clean (100) surface of tungsten, one impact of a neutral 25 eV He atom, incident along the normal, on a line that passes 1.08 Å from W at the top and 1.44 Å from W 1.5 Å below the top, slab at 0 K, depths below the host's highest atom, negative above it / r2SCAN molecular dynamics (remark: one trajectory, not a mean) / instantaneous depth of the bombarding particle 12.4 fs into the trajectory 0.37 Å / instantaneous depth of the bombarding particle 15.1 fs into the trajectory 0.72 Å / instantaneous depth of the bombarding particle 19.1 fs into the trajectory 0.47 Å / instantaneous depth of the bombarding particle 20.6 fs into the trajectory 0.52 Å / instantaneous depth of the bombarding particle 28.7 fs into the trajectory -0.03 Å / instantaneous depth of the bombarding particle 33.5 fs into the trajectory -1.29 Å
clean Si(100)-p(2×2) with buckled dimers, one impact of a neutral 5 eV H atom, incident along the normal, on a line that passes 1.79 Å from Si at the top and 0.84 Å from Si 1.4 Å below the top, slab at 0 K, at the moment of the greatest force on the projectile / r2SCAN molecular dynamics (remark: the slab is thin for this impact; one trajectory, not a mean) / projectile position along the inward surface normal, with the highest host atom as zero 4.89 Å
graphite(0001), one impact of a neutral 36 eV Ar atom, incident along the normal, on a line that passes 0.70 Å from C at the top and 0.72 Å from C at the top, slab at 0 K, depths below the host's highest atom, negative above it / r2SCAN molecular dynamics (remark: one trajectory, not a mean) / instantaneous depth of the bombarding particle 66.8 fs into the trajectory -0.75 Å / instantaneous depth of the bombarding particle 93.7 fs into the trajectory -1.37 Å / instantaneous depth of the bombarding particle 113.4 fs into the trajectory -2.00 Å / instantaneous depth of the bombarding particle 128.3 fs into the trajectory -2.60 Å / instantaneous depth of the bombarding particle 144.3 fs into the trajectory -3.30 Å
bare Pt(111), one impact of a neutral 4 eV Xe atom, incident at 45° from the normal, on a line that passes 1.84 Å from Pt at the top and 1.91 Å from Pt at the top, slab at 0 K, depths below the host's highest atom, negative above it / r2SCAN molecular dynamics (remark: one trajectory, not a mean) / instantaneous depth of the bombarding particle 142.7 fs into the trajectory -2.08 Å / instantaneous depth of the bombarding particle 172.7 fs into the trajectory -2.03 Å / instantaneous depth of the bombarding particle 244.7 fs into the trajectory -2.50 Å / instantaneous depth of the bombarding particle 316.7 fs into the trajectory -3.23 Å / instantaneous depth of the bombarding particle 388.7 fs into the trajectory -3.97 Å / instantaneous depth of the bombarding particle 460.7 fs into the trajectory -4.68 Å
clean (0001) surface of ruthenium, one impact of a neutral 15 eV Ar atom, incident along the normal, aimed at a point 0.1 Å from the middle of the widest gap between the top atoms, on a line that passes 1.46 Å from Ru at the top and 1.58 Å from Ru at the top, slab at 0 K, depths below the host's highest atom, negative above it / r2SCAN molecular dynamics (remark: one trajectory, not a mean) / instantaneous depth of the bombarding particle 56.7 fs into the trajectory -0.89 Å / instantaneous depth of the bombarding particle 76 fs into the trajectory -1.54 Å / instantaneous depth of the bombarding particle 91.2 fs into the trajectory -2.20 Å / instantaneous depth of the bombarding particle 105.4 fs into the trajectory -2.85 Å / instantaneous depth of the bombarding particle 119.4 fs into the trajectory -3.50 Å / instantaneous depth of the bombarding particle 133.4 fs into the trajectory -4.15 Å
clean (110) surface of molybdenum, one impact of a neutral 25 eV Ar atom, incident along the normal, aimed at a point 0.1 Å from the middle of the widest gap between the top atoms, on a line that passes 1.56 Å from Mo at the top and 1.72 Å from Mo at the top, slab at 0 K, depths below the host's highest atom, negative above it / r2SCAN molecular dynamics (remark: one trajectory, not a mean) / instantaneous depth of the bombarding particle 1.2 fs into the trajectory -3.92 Å / instantaneous depth of the bombarding particle 7.1 fs into the trajectory -3.27 Å / instantaneous depth of the bombarding particle 13 fs into the trajectory -2.62 Å / instantaneous depth of the bombarding particle 19 fs into the trajectory -1.97 Å / instantaneous depth of the bombarding particle 25.3 fs into the trajectory -1.33 Å / instantaneous depth of the bombarding particle 32.8 fs into the trajectory -0.70 Å
pristine (-111) facet of m-HfO2, one impact of a neutral 25 eV Cl atom, incident along the normal, aimed at a point 0.1 Å from the highest Hf atom, on a line that passes 1.69 Å from O at the top and 0.10 Å from Hf 0.9 Å below the top, slab at 0 K, depths below the host's highest atom, negative above it / r2SCAN molecular dynamics (remark: one trajectory, not a mean) / instantaneous depth of the bombarding particle 33.9 fs into the trajectory -0.76 Å / instantaneous depth of the bombarding particle 42.1 fs into the trajectory -1.39 Å / instantaneous depth of the bombarding particle 50.1 fs into the trajectory -2.02 Å / instantaneous depth of the bombarding particle 58.3 fs into the trajectory -2.64 Å
monolayer of MoS2, one impact of a neutral 5 eV H atom, incident along the normal, on a line that passes 1.44 Å from S at the top and 1.89 Å from S at the top, slab at 0 K, depths below the host's highest atom, negative above it / r2SCAN molecular dynamics (remark: one trajectory, not a mean) / instantaneous depth of the bombarding particle 12.7 fs into the trajectory 1.11 Å / instantaneous depth of the bombarding particle 16.8 fs into the trajectory 2.30 Å / instantaneous depth of the bombarding particle 21.1 fs into the trajectory 3.46 Å / instantaneous depth of the bombarding particle 27.1 fs into the trajectory 5.18 Å / instantaneous depth of the bombarding particle 31.2 fs into the trajectory 6.32 Å
rearranged form of amorphous SiO2 with F, one impact of a neutral 50 eV Ar atom, incident along the normal, aimed at a point 0.1 Å from the middle of the widest gap between the top atoms, on a line that passes 1.84 Å from F 0.5 Å below the top and 1.56 Å from O 1.2 Å below the top, slab at 0 K, depths below the host's highest atom, negative above it / r2SCAN molecular dynamics (remark: one trajectory, not a mean; a learned potential made the glass) / instantaneous depth of the bombarding particle 0.8 fs into the trajectory -2.16 Å / instantaneous depth of the bombarding particle 5 fs into the trajectory -1.51 Å / instantaneous depth of the bombarding particle 9.2 fs into the trajectory -0.87 Å / instantaneous depth of the bombarding particle 13.5 fs into the trajectory -0.22 Å / instantaneous depth of the bombarding particle 17.9 fs into the trajectory 0.43 Å / instantaneous depth of the bombarding particle 22.5 fs into the trajectory 1.06 Å